DFT results

HSE06 predicts that Te_As at the In0.25Ga0.75As/GaAs(001) interface (2D concentration of 1.56×10¹⁴ atoms per cm²) has an energy of segregation to the interface from within GaAs of -0.07 eV, an energy of segregation to the interface from within In0.25Ga0.75As of 0.05 eV and an E(dopant in In0.25Ga0.75As) − E(dopant in GaAs) of -0.13 eV.

r2SCAN with HSE06 band edges predicts that diamond (100) contacted by Nb3Te (remark: this method failed its lab check) has an n-type Schottky barrier height of 3.79 eV and a p-type Schottky barrier height of 1.50 eV.

r2SCAN+rVV10 gives P-1 Te3SeO8(001) on P-4m2 AlInAs2(100) [zincblende (110)] a work of separation (WoS) of 0.54 J m⁻², a shortest interfacial contact distance of 1.78 Å and a dipole potential step across the interface of -0.50 eV.

r2SCAN+rVV10 with HSE06 band edges predicts that a film of TiW (100) (Fd-3m) [bcc (100)] on BeAl2O4 (010) (Pnma) (remark: this method failed a lab check: a barrier's change between two metals on one substrate) has an n-type Schottky barrier height of 3.30 eV and a p-type Schottky barrier height of 5.10 eV.

r2SCAN with HSE06 band edges predicts that SiGe (100) contacted by YPb3 (remark: this method failed its lab check) has an n-type Schottky barrier height of 0.33 eV and a p-type Schottky barrier height of 0.71 eV.

r2SCAN+rVV10 gives the CoS2 (100) (Pa-3)/Ge (100) (Fd-3m) interface a shortest interfacial contact distance of 2.40 Å and a dipole potential step across the interface of 0.09 eV.

r2SCAN with hybrid band edges predicts that amorphous Y0.6Hf0.4O1.7 on monolayer MoS2 (remark: a learned potential made the glass; this method failed its lab check) has a conduction band offset (Y0.6Hf0.4O1.7 relative to MoS2) of 3.19 eV and a valence band offset (hole barrier) of 0.718 eV.

r2SCAN+rVV10 predicts that F-43m CdTe(111)B on P-3m1 TiS2(0001) has a work of separation (WoS) of 0.35 J m⁻², a shortest interfacial contact distance of 2.61 Å and a dipole potential step across the interface of -0.67 eV.